{"compound": "tetragonal FePd2Pt9", "space_group": "P4/mmm", "method": "r2SCAN meta-GGA", "avg. Bader charge (Fe) [e]": 1.07, "avg. Bader charge (Pd) [e]": 0.17, "avg. Bader charge (Pt) [e]": -0.16}
{"compound": "orthorhombic Ra(OH)Br", "space_group": "Pnma", "method": "r2SCAN meta-GGA", "avg. Bader charge (Ra) [e]": 1.64, "avg. Bader charge (O) [e]": -1.35, "avg. Bader charge (H) [e]": 0.52, "avg. Bader charge (Br) [e]": -0.82}
{"compound": "monoclinic Tl3PaGe2Te6", "space_group": "C2/m", "method": "r²SCAN+rVV10", "avg. Bader charge (Tl) [e]": 0.45, "avg. Bader charge (Pa) [e]": 1.85, "avg. Bader charge (Ge) [e]": 0.51, "avg. Bader charge (Te) [e]": -0.70}
{"compound": "rhombohedral YAu4Zn2Al", "space_group": "R-3m", "method": "r2SCAN meta-GGA", "avg. Bader charge (Y) [e]": 1.85, "avg. Bader charge (Au) [e]": -1.16, "avg. Bader charge (Zn) [e]": 0.45, "avg. Bader charge (Al) [e]": 1.91}
{"compound": "tetragonal SrSc4Au5", "space_group": "P4/mmm", "method": "r2SCAN meta-GGA", "avg. Bader charge (Sr) [e]": 1.31, "avg. Bader charge (Sc) [e]": 1.66, "avg. Bader charge (Au) [e]": -1.59}
{"compound": "Rb2(AsF6)Br", "space_group": "C2/m", "method": "r2SCAN meta-GGA", "avg. Bader charge (Rb) [e]": 0.91, "avg. Bader charge (As) [e]": 3.26, "avg. Bader charge (Br) [e]": -0.83, "avg. Bader charge (F) [e]": -0.71}
{"compound": "cubic MgHfCoPt", "space_group": "F-43m", "method": "r2SCAN meta-GGA", "avg. Bader charge (Mg) [e]": 1.60, "avg. Bader charge (Hf) [e]": 1.65, "avg. Bader charge (Co) [e]": -0.79, "avg. Bader charge (Pt) [e]": -2.45}
{"compound": "tetragonal Pt4Zn3In", "space_group": "I4/mmm", "method": "r2SCAN meta-GGA", "avg. Bader charge (Pt) [e]": -0.72, "avg. Bader charge (Zn) [e]": 0.65, "avg. Bader charge (In) [e]": 0.94}
{"compound": "Li2TlScCl6", "space_group": "R-3", "method": "r²SCAN+rVV10", "avg. Bader charge (Li) [e]": 0.91, "avg. Bader charge (Tl) [e]": 0.80, "avg. Bader charge (Sc) [e]": 2.02, "avg. Bader charge (Cl) [e]": -0.77}
{"compound": "CdMnAl4Se8", "space_group": "P-4", "method": "r²SCAN+rVV10", "avg. Bader charge (Cd) [e]": 0.80, "avg. Bader charge (Mn) [e]": 1.14, "avg. Bader charge (Al) [e]": 2.22, "avg. Bader charge (Se) [e]": -1.36}
{"compound": "hexagonal YSc6Zr2", "space_group": "P-6m2", "method": "r2SCAN meta-GGA", "avg. Bader charge (Sc) [e]": 0.52, "avg. Bader charge (Zr) [e]": -1.21}
{"compound": "Ti4Rh7Si6", "space_group": "Im-3m", "method": "r2SCAN meta-GGA", "avg. Bader charge (Ti) [e]": 1.55, "avg. Bader charge (Rh) [e]": -1.12, "avg. Bader charge (Si) [e]": 0.27}
{"compound": "cubic La6Mg23Ir", "space_group": "Fm-3m", "method": "r2SCAN meta-GGA", "avg. Bader charge (La) [e]": 1.13, "avg. Bader charge (Mg) [e]": -0.16, "avg. Bader charge (Ir) [e]": -2.08}
{"compound": "orthorhombic TiPdZn6", "space_group": "Amm2", "method": "r2SCAN meta-GGA", "avg. Bader charge (Ti) [e]": 1.20, "avg. Bader charge (Pd) [e]": -0.55, "avg. Bader charge (Zn) [e]": -0.11}
{"compound": "SrYAu2Ge2", "space_group": "P-3m1", "method": "r2SCAN meta-GGA", "avg. Bader charge (Sr) [e]": 1.45, "avg. Bader charge (Y) [e]": 1.84, "avg. Bader charge (Au) [e]": -1.12, "avg. Bader charge (Ge) [e]": -0.52}
{"compound": "cubic FeRuIrGe", "space_group": "F-43m", "method": "r2SCAN meta-GGA", "avg. Bader charge (Fe) [e]": 0.79, "avg. Bader charge (Ru) [e]": -0.33, "avg. Bader charge (Ir) [e]": -0.94, "avg. Bader charge (Ge) [e]": 0.48}